Simulation summary

We ran r²SCAN on the (111) surface plane of Ni4 Sc1 Si1 (Cmmm, no. 65) (spin-unpolarized) and found that its surface energy is 2.28 J/m2.
We ran r²SCAN on CaRuO4 (Pbcn) and found that its shear modulus is 22 GPa and its Young's modulus is 61 GPa.
When Al13 Li12 O26 (P-1, no. 2) is calculated with r²SCAN, the volume is 8.2 Å³/atom.
We ran r²SCAN on K1 O3 Tc1 (Pm-3m, no. 221) and found that its largest atomic moment is 0.70 μB, its magnetisation is 0.00 T, its size of the spin polarisation at Fermi level is 0.00 % and its lead of parallel spins over the best other order is -33 meV per magnetic atom.
Experimentally, ZnSnP2 (I-42d) has a formation enthalpy of -86.6 kJ/mol. We ran r²SCAN on ordered chalcopyrite ZnSnP2 and found that its formation energy is -0.28 eV/atom.
We ran r²SCAN on Pd1 Ru1 (R-3m, no. 166) and found that its magnetic moment is 0.00 μB/atom.
When C1 Ga2 Pd1 Ta3 (Fd-3m, no. 227) is calculated with r²SCAN, the mean surface energy of the equilibrium shape is 2.42 J/m², the flatness of the equilibrium shape is 1, the elongation of the equilibrium shape is 1, the sphericity of the equilibrium shape is 0.97 and the formation energy of a 5 nm particle is -0.341 eV per atom.
When Ni6 Ta1 Zr5 (Amm2, no. 38) is calculated with r²SCAN, the mean energy of a set of vacancies is 2.09 eV.
We ran r²SCAN+rVV10 on the (001) surface plane of O2 Te1 Y2 (I4/mmm, no. 139) and found that its surface energy is 0.89 J/m2.
We ran HSE on Al1 Cl2 O6 Sr4 Y1 (Pmma, no. 51) and found that its computed band gap is 5.31 eV.
We ran HSE on Ga2 Li1 O13 Ta3 Zr1 (P21, no. 4) and found that its magnetic moment is 0.00 μB/atom.
When Co1 Li7 O16 (C2/m, no. 12) is calculated with r²SCANh (remark: the magnetic order is undecided), the largest atomic moment is 0.42 μB and the magnetisation is 0.00 T.